Relaxed structures from a DFT study of P on Si's site at the Si core of the Lomer edge dislocation in SiC (F-43m)

They can include metastable forms and reference structures, such as a clean host or a free molecule. Learned potentials proposed many of the starting structures, and made any amorphous part.

The defect in the dipole's cell (C280PSi279, net moment 0.9 μB), relaxed in r2SCAN:
560
Lattice="15.3561 -15.482 -1.5404 15.3562 15.482 1.5401 0 0 12.3218" pbc="T T T"
C 8.188 -4.143 -0.059
Si 15.314 -13.819 0
C 13.916 -12.651 0
C 16.97 -12.725 0
Si 15.751 -9.397 0.001
Si 18.831 -9.443 0.001
Si 12.74 -9.321 0.001
Si 9.729 -9.212 0.001
C 20.433 -8.355 0
C 14.277 -8.265 0
C 17.315 -8.306 0.001
C 8.187 -8.197 0.001
C 11.269 -8.207 0.001
Si 6.636 -5.165 -0.01
Si 9.74 -5.164 -0.01
Si 12.744 -5.074 0.001
Si 15.737 -4.989 0.001
Si 18.824 -4.95 0.001
Si 21.966 -4.883 0.001
Si 25.118 -4.882 0
C 5.177 -4.059 0
C 11.199 -4.059 0
C 14.165 -3.906 0
C 17.216 -3.86 0.001
C 20.34 -3.792 0.001
C 26.747 -3.79 0
C 23.543 -3.694 0
Si 7.043 -1.033 0.017
Si 9.336 -1.033 0.017
Si 4.177 -0.674 0.003
Si 12.202 -0.674 0.003
Si 1.125 -0.581 0.001
Si 15.252 -0.582 0.001
Si 18.355 -0.517 0.001
Si 28.732 -0.516 0
Si 21.549 -0.369 0.001
Si 25.535 -0.367 0
C 15.067 -14.904 1.541
Si 14.075 -11.563 1.541
Si 17.125 -11.631 1.541
C 18.762 -10.563 1.54
C 15.665 -10.49 1.541
C 12.676 -10.373 1.541
Si 8.188 -7.186 1.538
Si 11.272 -7.184 1.537
Si 14.291 -7.196 1.541
Si 17.328 -7.193 1.541
Si 20.436 -7.203 1.541
Si 23.543 -7.206 1.54
C 6.649 -6.164 1.533
C 9.726 -6.164 1.533
C 12.777 -6.118 1.54
C 15.789 -6.083 1.541
C 18.868 -6.076 1.541
C 21.989 -6.037 1.541
Si 8.189 -3.163 1.542
Si 5.244 -3.017 1.544
Si 11.134 -3.016 1.544
Si 14.048 -2.821 1.542
Si 17.1 -2.758 1.541
Si 20.256 -2.666 1.541
Si 26.829 -2.667 1.54
Si 23.54 -2.537 1.541
C 6.77 -2.052 1.54
C 9.608 -2.052 1.54
C 3.929 -1.758 1.541
C 12.448 -1.758 1.54
C 15.468 -1.67 1.541
C 18.562 -1.612 1.541
C 28.527 -1.611 1.54
C 21.773 -1.481 1.541
C 25.315 -1.48 1.541
Si 6.241 1.437 1.542
Si 10.138 1.436 1.541
Si 3.049 1.599 1.541
Si 13.328 1.598 1.54
Si 16.416 1.661 1.54
Si 19.435 1.756 1.541
Si 27.649 1.758 1.541
Si 22.252 2.082 1.541
Si 24.832 2.083 1.541
C 8.187 2.406 1.539
C 4.784 2.651 1.539
C 11.592 2.652 1.537
C 14.761 2.758 1.539
C 17.814 2.831 1.54
C 20.7 3.047 1.541
C 26.386 3.048 1.541
C 23.543 3.321 1.541
Si 6.623 5.945 1.541
Si 9.751 5.945 1.54
Si 12.899 6.038 1.54
Si 15.979 6.084 1.54
Si 18.99 6.16 1.541
Si 22 6.269 1.541
C 8.187 7.11 1.54
C 11.297 7.129 1.54
C 14.415 7.178 1.54
C 17.453 7.218 1.54
C 20.461 7.275 1.541
Si 18.989 10.407 1.541
Si 12.907 10.532 1.54
Si 15.995 10.492 1.54
C 14.516 11.623 1.54
C 17.568 11.577 1.54
Si 15.313 -13.819 3.081
C 13.916 -12.65 3.081
C 16.969 -12.725 3.081
Si 15.75 -9.397 3.081
Si 18.831 -9.444 3.081
Si 12.737 -9.317 3.08
Si 9.728 -9.208 3.08
C 20.433 -8.355 3.081
C 14.276 -8.264 3.081
C 17.315 -8.306 3.081
C 8.187 -8.191 3.08
C 11.266 -8.202 3.079
Si 6.647 -5.159 3.08
Si 9.73 -5.159 3.08
Si 12.741 -5.071 3.081
Si 15.738 -4.989 3.081
Si 18.824 -4.95 3.081
Si 21.966 -4.883 3.081
Si 25.118 -4.882 3.081
C 8.188 -4.177 3.071
C 5.177 -4.059 3.081
C 11.199 -4.059 3.08
C 14.167 -3.907 3.081
C 17.218 -3.861 3.081
C 20.341 -3.792 3.081
C 26.746 -3.791 3.08
C 23.543 -3.694 3.081
Si 7.039 -1.037 3.085
Si 9.34 -1.037 3.085
Si 4.175 -0.675 3.082
Si 12.204 -0.675 3.082
Si 1.123 -0.581 3.081
Si 15.254 -0.582 3.081
Si 18.356 -0.518 3.081
Si 28.731 -0.516 3.081
Si 21.549 -0.369 3.081
Si 25.535 -0.367 3.081
C 5.898 0.375 3.08
C 10.479 0.375 3.079
C 2.799 0.516 3.081
C 13.579 0.516 3.08
C 16.666 0.577 3.081
C 19.761 0.673 3.081
C 27.327 0.675 3.081
C 22.724 1.068 3.081
C 24.362 1.068 3.081
Si 8.188 3.581 3.081
Si 4.91 3.762 3.081
Si 11.465 3.762 3.079
Si 14.605 3.851 3.08
Si 17.655 3.917 3.081
Si 20.606 4.097 3.081
Si 26.478 4.098 3.081
Si 23.542 4.284 3.081
C 6.597 4.781 3.08
C 9.777 4.781 3.079
C 12.968 4.92 3.079
C 16.065 4.993 3.08
C 19.053 5.109 3.081
C 22.013 5.269 3.082
C 25.073 5.269 3.081
Si 11.293 8.279 3.08
Si 14.402 8.289 3.08
Si 17.441 8.285 3.081
Si 20.459 8.298 3.078
C 9.742 9.446 3.08
C 12.863 9.407 3.08
C 15.943 9.4 3.08
C 18.954 9.365 3.08
Si 14.632 12.724 3.081
Si 17.686 12.661 3.082
C 16.266 13.813 3.081
C 15.067 -14.904 4.621
Si 14.073 -11.562 4.621
Si 17.125 -11.631 4.621
C 18.761 -10.563 4.622
C 15.664 -10.489 4.621
C 12.675 -10.371 4.621
Si 8.188 -7.182 4.621
Si 11.274 -7.184 4.621
Si 14.291 -7.196 4.621
Si 17.329 -7.193 4.621
Si 20.436 -7.203 4.621
Si 23.543 -7.206 4.621
C 6.642 -6.172 4.621
C 9.733 -6.172 4.621
C 12.778 -6.118 4.621
C 15.79 -6.083 4.621
C 18.869 -6.076 4.621
C 21.989 -6.037 4.621
Si 8.189 -3.173 4.621
Si 5.247 -3.016 4.621
Si 11.131 -3.015 4.621
Si 14.047 -2.821 4.621
Si 17.1 -2.758 4.622
Si 20.256 -2.667 4.622
Si 26.828 -2.667 4.621
Si 23.54 -2.537 4.621
C 6.771 -2.052 4.621
C 9.605 -2.052 4.621
C 3.929 -1.758 4.621
C 12.448 -1.759 4.621
C 15.468 -1.67 4.621
C 18.563 -1.612 4.621
C 28.527 -1.611 4.621
C 21.773 -1.481 4.621
C 25.315 -1.48 4.621
Si 6.239 1.438 4.621
Si 10.141 1.437 4.62
Si 3.048 1.599 4.621
Si 13.329 1.598 4.62
Si 16.417 1.662 4.621
Si 19.436 1.757 4.621
Si 27.649 1.758 4.621
Si 22.253 2.083 4.622
Si 24.832 2.084 4.621
C 8.187 2.408 4.62
C 4.782 2.653 4.621
C 11.594 2.655 4.62
C 14.762 2.759 4.62
C 17.814 2.832 4.621
C 20.7 3.048 4.622
C 26.385 3.048 4.621
C 23.543 3.321 4.622
Si 6.623 5.945 4.621
Si 9.751 5.944 4.62
Si 12.899 6.038 4.62
Si 15.98 6.084 4.62
Si 18.993 6.164 4.62
Si 22.001 6.273 4.621
C 8.187 7.109 4.621
C 11.297 7.128 4.62
C 14.415 7.177 4.62
C 17.454 7.219 4.621
C 20.464 7.28 4.619
Si 18.992 10.41 4.622
Si 12.906 10.532 4.621
Si 15.995 10.492 4.621
C 14.515 11.623 4.621
C 17.566 11.576 4.621
Si 15.314 -13.819 6.161
C 13.916 -12.651 6.161
C 16.97 -12.725 6.162
Si 15.75 -9.397 6.162
Si 18.831 -9.443 6.162
Si 12.737 -9.317 6.162
Si 9.728 -9.208 6.162
C 20.433 -8.355 6.161
C 14.276 -8.264 6.162
C 17.315 -8.306 6.162
C 8.187 -8.191 6.163
C 11.266 -8.202 6.163
Si 6.647 -5.159 6.161
Si 9.73 -5.159 6.161
Si 12.741 -5.071 6.161
Si 15.737 -4.989 6.161
Si 18.824 -4.95 6.162
Si 21.966 -4.883 6.161
Si 25.118 -4.882 6.161
C 8.188 -4.177 6.171
C 5.177 -4.059 6.161
C 11.199 -4.059 6.161
C 14.167 -3.907 6.161
C 17.218 -3.861 6.162
C 20.341 -3.792 6.162
C 26.746 -3.791 6.161
C 23.543 -3.694 6.161
Si 7.039 -1.037 6.157
Si 9.34 -1.036 6.157
Si 4.175 -0.675 6.16
Si 12.204 -0.675 6.16
Si 1.123 -0.582 6.161
Si 15.254 -0.582 6.161
Si 18.356 -0.518 6.162
Si 28.731 -0.516 6.161
Si 21.549 -0.369 6.162
Si 25.535 -0.367 6.161
C 5.898 0.375 6.162
C 10.479 0.375 6.161
C 2.799 0.515 6.162
C 13.579 0.516 6.16
C 16.666 0.577 6.161
C 19.761 0.673 6.161
C 27.327 0.674 6.161
C 22.724 1.067 6.162
C 24.362 1.068 6.161
Si 8.188 3.581 6.16
Si 4.91 3.762 6.162
Si 11.465 3.763 6.16
Si 14.606 3.851 6.16
Si 17.656 3.919 6.161
Si 20.607 4.098 6.162
Si 26.478 4.1 6.161
Si 23.542 4.285 6.161
C 6.597 4.781 6.162
C 9.777 4.781 6.161
C 12.969 4.92 6.161
C 16.066 4.994 6.16
C 19.055 5.112 6.161
C 22.013 5.271 6.161
C 25.072 5.271 6.161
Si 11.293 8.279 6.16
Si 14.402 8.289 6.16
Si 17.44 8.285 6.161
Si 20.458 8.297 6.161
C 9.742 9.446 6.161
C 12.862 9.407 6.161
C 15.942 9.4 6.161
C 18.953 9.365 6.161
Si 14.632 12.724 6.161
Si 17.687 12.661 6.161
C 16.266 13.813 6.161
C 15.068 -14.905 7.701
Si 14.075 -11.563 7.701
Si 17.125 -11.631 7.702
C 18.762 -10.563 7.702
C 15.665 -10.489 7.702
C 12.676 -10.373 7.701
Si 8.188 -7.186 7.704
Si 11.273 -7.184 7.704
Si 14.291 -7.196 7.702
Si 17.328 -7.192 7.702
Si 20.436 -7.202 7.702
Si 23.543 -7.206 7.701
C 6.649 -6.164 7.709
C 9.726 -6.164 7.709
C 12.777 -6.118 7.702
C 15.788 -6.083 7.702
C 18.868 -6.076 7.702
C 21.989 -6.037 7.702
Si 8.189 -3.163 7.7
Si 5.244 -3.017 7.698
Si 11.134 -3.016 7.697
Si 14.048 -2.821 7.701
Si 17.1 -2.758 7.702
Si 20.256 -2.667 7.702
Si 26.829 -2.667 7.701
Si 23.54 -2.537 7.702
C 6.769 -2.052 7.701
C 9.608 -2.052 7.701
C 3.929 -1.758 7.701
C 12.448 -1.758 7.701
C 15.468 -1.67 7.701
C 18.562 -1.612 7.702
C 28.527 -1.611 7.701
C 21.773 -1.481 7.702
C 25.315 -1.48 7.701
Si 6.241 1.437 7.7
Si 10.139 1.436 7.7
Si 3.049 1.599 7.701
Si 13.328 1.598 7.7
Si 16.416 1.662 7.701
Si 19.435 1.757 7.701
Si 27.649 1.758 7.701
Si 22.253 2.083 7.702
Si 24.832 2.083 7.701
C 8.187 2.406 7.702
C 4.783 2.651 7.704
C 11.592 2.652 7.702
C 14.761 2.758 7.701
C 17.814 2.832 7.7
C 20.7 3.048 7.701
C 26.386 3.048 7.701
C 23.543 3.321 7.701
Si 6.623 5.945 7.701
Si 9.751 5.945 7.701
Si 12.899 6.038 7.701
Si 15.98 6.084 7.701
Si 18.993 6.164 7.702
Si 22.001 6.274 7.702
C 8.187 7.11 7.701
C 11.297 7.129 7.701
C 14.415 7.178 7.701
C 17.454 7.219 7.701
C 20.464 7.281 7.704
Si 18.992 10.41 7.701
Si 12.906 10.532 7.701
Si 15.995 10.492 7.701
C 14.515 11.623 7.701
C 17.566 11.576 7.701
Si 15.315 -13.819 9.241
C 13.917 -12.651 9.242
C 16.971 -12.725 9.242
Si 15.751 -9.397 9.242
Si 18.831 -9.443 9.242
Si 12.74 -9.321 9.241
Si 9.729 -9.212 9.241
C 20.433 -8.354 9.242
C 14.277 -8.265 9.242
C 17.315 -8.306 9.242
C 8.187 -8.197 9.241
C 11.269 -8.207 9.241
Si 12.744 -5.074 9.241
Si 15.737 -4.989 9.242
Si 18.824 -4.95 9.242
Si 21.966 -4.883 9.242
Si 25.118 -4.882 9.241
C 5.177 -4.059 9.242
C 11.199 -4.059 9.241
C 14.165 -3.906 9.242
C 17.216 -3.86 9.242
C 20.34 -3.792 9.242
C 26.747 -3.79 9.241
C 23.543 -3.694 9.242
Si 7.043 -1.033 9.224
Si 9.336 -1.033 9.224
Si 4.177 -0.674 9.238
Si 12.202 -0.674 9.238
Si 1.125 -0.581 9.241
Si 15.252 -0.582 9.241
Si 18.355 -0.517 9.242
Si 28.732 -0.516 9.241
Si 21.549 -0.368 9.242
Si 25.535 -0.367 9.241
C 5.9 0.369 9.249
C 10.477 0.369 9.248
C 2.801 0.515 9.242
C 13.576 0.515 9.241
C 16.664 0.577 9.241
C 19.76 0.673 9.241
C 27.327 0.674 9.242
C 22.724 1.067 9.242
C 24.362 1.068 9.242
Si 8.188 3.583 9.241
Si 4.91 3.763 9.242
Si 11.465 3.764 9.241
Si 14.605 3.851 9.241
Si 17.654 3.917 9.241
Si 20.606 4.097 9.242
Si 26.478 4.098 9.241
Si 23.542 4.284 9.241
C 6.597 4.782 9.242
C 9.777 4.782 9.241
C 12.968 4.921 9.241
C 16.065 4.994 9.241
C 19.053 5.109 9.241
C 22.012 5.269 9.241
C 25.073 5.269 9.241
Si 11.293 8.279 9.241
Si 14.402 8.289 9.241
Si 17.441 8.285 9.241
Si 20.459 8.298 9.245
C 9.742 9.446 9.241
C 12.863 9.408 9.241
C 15.943 9.401 9.242
C 18.954 9.365 9.242
Si 14.632 12.724 9.241
Si 17.686 12.661 9.24
C 16.266 13.813 9.241
Si 6.636 -5.165 9.252
Si 9.74 -5.165 9.252
C 8.188 -4.143 9.301
C 15.068 -14.905 10.782
Si 14.075 -11.564 10.782
Si 17.125 -11.631 10.782
C 18.762 -10.563 10.782
C 15.665 -10.49 10.782
C 12.677 -10.374 10.782
Si 8.188 -7.193 10.782
Si 11.278 -7.193 10.782
Si 14.292 -7.197 10.782
Si 17.329 -7.193 10.782
Si 20.436 -7.202 10.782
Si 23.543 -7.206 10.782
C 6.641 -6.18 10.782
C 9.734 -6.18 10.782
C 12.778 -6.119 10.782
C 15.789 -6.083 10.782
C 18.868 -6.076 10.782
C 21.989 -6.037 10.782
P 8.189 -3.162 10.782
Si 5.245 -3.031 10.782
Si 11.133 -3.031 10.782
Si 14.04 -2.822 10.782
Si 17.096 -2.758 10.782
Si 20.255 -2.667 10.783
Si 26.83 -2.667 10.782
Si 23.54 -2.538 10.782
C 6.815 -2.09 10.781
C 9.563 -2.09 10.782
C 3.953 -1.755 10.782
C 12.425 -1.755 10.782
C 15.459 -1.669 10.782
C 18.559 -1.612 10.782
C 28.531 -1.61 10.782
C 21.772 -1.481 10.782
C 25.316 -1.48 10.782
Si 6.241 1.441 10.782
Si 10.138 1.44 10.781
Si 3.05 1.6 10.782
Si 13.327 1.599 10.781
Si 16.416 1.662 10.782
Si 19.435 1.756 10.782
Si 27.649 1.758 10.782
Si 22.252 2.082 10.782
Si 24.832 2.083 10.782
C 8.187 2.407 10.781
C 4.784 2.653 10.782
C 11.592 2.654 10.78
C 14.76 2.759 10.781
C 17.813 2.831 10.781
C 20.7 3.047 10.782
C 26.386 3.048 10.781
C 23.543 3.321 10.782
Si 6.623 5.946 10.782
Si 9.751 5.945 10.781
Si 12.899 6.038 10.781
Si 15.979 6.084 10.781
Si 18.99 6.16 10.781
Si 22 6.269 10.782
C 8.187 7.11 10.782
C 11.297 7.129 10.781
C 14.415 7.178 10.781
C 17.453 7.218 10.782
C 20.461 7.275 10.781
Si 18.989 10.407 10.781
Si 12.907 10.532 10.782
Si 15.995 10.492 10.782
C 14.516 11.623 10.782
C 17.568 11.577 10.782
C 5.9 0.369 12.315
C 10.477 0.37 12.314
C 2.801 0.515 12.322
C 13.576 0.515 12.32
C 16.664 0.577 12.322
C 19.76 0.673 12.322
C 27.327 0.674 12.322
C 22.724 1.067 12.322
C 24.362 1.068 12.322
Si 8.188 3.583 12.322
Si 4.91 3.763 12.322
Si 11.465 3.764 12.321
Si 14.605 3.851 12.321
Si 17.654 3.917 12.322
Si 20.606 4.096 12.322
Si 26.479 4.097 12.322
Si 23.542 4.283 12.322
C 6.597 4.782 12.322
C 9.777 4.782 12.321
C 12.968 4.921 12.321
C 16.065 4.993 12.321
C 19.053 5.108 12.322
C 22.012 5.268 12.322
C 25.073 5.268 12.322
Si 11.293 8.279 12.322
Si 14.402 8.289 12.321
Si 17.439 8.284 12.322
Si 20.453 8.289 12.322
C 9.742 9.446 12.322
C 12.863 9.408 12.322
C 15.943 9.4 12.322
C 18.953 9.364 12.322
Si 14.635 12.724 12.322
Si 17.694 12.66 12.322
C 16.275 13.814 12.322
